Simulation summary

Within HSE06, LaZr$_{7}$Si$_{4}$ (space group Imma, no. 74) (far pair) (remark: doubtful: it includes the strain energy of another functional's geometry) is found to have an energy change ΔE on forming the pair from isolated defects of -0.058 eV.
Within rVV10, a two-dimensional (2D) nanosheet of YZnPS (space group R$\bar{3}$m, no. 166) (1 layer) is found to have an E$_{form}$ of -1.19 eV/atom.
The (010) surface of Sr3RuC4 (space group C2/m) (3.7 Å film) was studied in PBEsol, where its E$_{surf}$ equals 0.85 J/m².
Within r2SCAN, MgScIrNi (space group F$\bar{4}$3m, no. 216) is found to have a lattice parameter along the a axis of 6.243 angstrom.
The $\mathrm{Sn_{Mg}}$ defect (8-fold site) in Mg$_{4}$Ag$_{3}$Ga (space group P4/mmm, no. 123) (1 in 16) was studied in HSE06 (remark: doubtful), where its substitutional energy equals 0.58 eV.
Within PBEsol+D3(BJ), the (11$\bar{2}$0) Sr$_{2}$AsCl surface (space group R$\bar{3}$m, no. 166) (11.1 Å film) is found to have an IP of 3.47 eV.
Within r2SCAN, the (1 0 0) HgZn$_{4}$S$_{4}$Se surface (space group Imm2, no. 44) (7.8 Å film) is found to have a theoretical E$_{g}$^dir of 1.835 eV.
Within r2SCAN, La3YCu4S4Te4 (space group P1) is found to have a S-wave velocity of the polycrystalline material of 2.320 km s⁻¹ and an elastic Debye temperature θ$_{D}$ of 269.7 K.
Within HSE06, the (1 0 0) Ti$_{3}$Ru surface (space group Immm, no. 71) (9.2 Å film) is found to have a density of states within about 0.2 eV of the Fermi energy of 0.812 states/eV per atom.
The $\mathrm{Ca_{Zr}}$ defect in B1 ZrC (1 in 16) was studied in HSE06, where its density of states within about 0.4 eV of the Fermi energy equals 0.213 states/eV per atom.
Ti$_{4}$SnBiN$_{2}$ (space group P$\bar{6}$m2, no. 187) was studied in LDA, where its density of states within about 0.4 eV of the Fermi energy equals 0.595 states/eV per atom.
Within r2SCAN, a neutral Cu-on-Pt antisite (6-fold site) in Ca3Pt7Cu2 (space group C2/m) (36-atom cell) is found to have an average nearest-neighbor outward relaxation at the defect site of -0.061 angstrom and a largest atomic shift in the host crystal of 0.071 angstrom.
P substituting for Bi (site 2 of 2) in GeBi4Te7 (space group P-3m1) (1 in 12) was studied in LDA, where its theoretical width of the largest electronic gap close to E$_{F}$ equals 0.426 eV and its theoretical energy gap between occupied and unoccupied states equals 0.426 eV. Measurements on undoped GeBi4Te7 (P-3m1) find a band gap of 0.21 eV (electrical resistivity).
Within r2SCAN, NaCaCrH$_{6}$ (space group F$\bar{4}$3m, no. 216) is found to have a lattice parameter along the a axis of 7.233 angstrom.
The neutral $\mathrm{Va_{Se}}$ defect in a sheet of BiSeBr (36-atom cell, from the pure elements) was studied in PBEsol, where its defect formation energy equals 1.84 eV.
The (010) surface of CdTe (space group Pbca) (9.2 Å film) was studied in r2SCAN, where its IP equals 5.69 eV. When CdTe (F-43m) is measured, the ionisation energy is 5.7 eV.
Within HSE06, a thin (110)-oriented layer of CaScZnGa (about 7 Å thick) is found to have a theoretical bandgap energy of 0.00 eV.
Within r2SCAN, the $\mathrm{Cu_{Mn}}$ defect in Hf$_{2}$MnB$_{2}$ (space group P4/mbm, no. 127) (1 in 6) is found to have a substitutional energy of 0.21 eV.
The $\mathrm{C_{P}}$ defect in Al$_{6}$PAsSb$_{4}$ (space group P1, no. 1) (1 in 4) was studied in LDA, where its theoretical width of the largest electronic gap close to E$_{F}$ equals 0.554 eV and its theoretical energy gap between occupied and unoccupied states equals 0.000 eV.
Within r2SCAN+SOC, the $\mathrm{Bi_{As}}$ defect in BaNbNiAs$_{2}$ (space group I$\bar{4}$m2, no. 119) (1 in 10) is found to have a density of states within about 0.4 eV of the Fermi energy of 0.656 states/eV per atom.
The $\mathrm{Pt_{Ir}}$ defect in B2 IrAl (space group Pm$\bar{3}$m, no. 221) (1 in 16) was studied in PBEsol, where its substitutional energy equals 0.45 eV.
Within MACE-MPA-0 (machine-learned potential), YZr$_{3}$Al$_{8}$ (space group P3m1, no. 156) is found to have an E$_{form}$ of -0.52 eV/atom.
Within HSE06+D3(BJ), the neutral $\mathrm{Va_{I}}$ defect in La$_{2}$PbI$_{2}$ (space group P$\bar{3}$m1, no. 164) (35-atom cell, from the pure elements) (remark: doubtful: it includes the strain energy of another functional's geometry) is found to have a defect formation energy of 4.08 eV.
Within PBEsol, the neutral $\mathrm{H_{i}}$ defect in Pd$_{3}$As (space group P1, no. 1) (32-atom cell, Pd-rich) is found to have a defect formation energy of -0.01 eV.
Within PET-OMAD-S (machine-learned potential), a neutral Si vacancy (site 2 of 3) in Si7C (space group I-42m) (32-atom cell, Si-rich) is found to have a defect formation energy of 3.05 eV.
Within r2SCAN, the $\mathrm{Se_{At}}$ defect in Ca$_{2}$AgO$_{6}$At (space group R3, no. 146) (1 in 4) (remark: doubtful) is found to have a substitutional energy of -0.46 eV.
YCuP (space group P$\bar{6}$m2, no. 187) was studied in r2SCAN, where its atomic volume equals 17.5 Å³ per atom.
Mn substituting for In in wurtzite InN (space group P63mc) (12.5% Mn) was studied in r2SCAN, where its lattice parameter along the a axis equals 3.509 angstrom, its lattice constant c equals 5.672 angstrom, its avg. dopant–NN distance (4 neighbors) equals 2.010 angstrom and its volume change per atom equals -2.990 %.
Ca$_{4}$MgAg (space group P4/mmm, no. 123) was studied in PBEsol, where its C$_{33}$ equals 34.37 GPa, its C$_{44}$ equals 18.05 GPa and its Poisson's ratio (Voigt–Reuss–Hill average) equals 0.278.
Within r2SCAN, the $\mathrm{Cu_{Ga}}$ defect in L12 Fe$_{3}$Ga (1 in 8) is found to have a density of states within about 0.4 eV of the Fermi energy of 0.532 states/eV per atom, a spin polarization P close to the Fermi level of -54.82 %, a net spin magnetic moment per cell of 59.46 μB and a maximum atom-resolved spin moment of 2.650 μB.
Within LDA, the (1 1 0) MgScNi surface (space group P4/mmm, no. 123) (9.0 Å film) is found to have a work function φ of 3.72 eV.
Within optB88-vdW, the neutral $\mathrm{Va_{O}}$ defect (4-fold site) in Hg$_{2}$Sb$_{2}$O$_{7}$ (space group Fd$\bar{3}$m, no. 227) (44-atom cell, from the pure elements) (remark: doubtful: it includes the strain energy of another functional's geometry) is found to have a defect formation energy of 2.71 eV.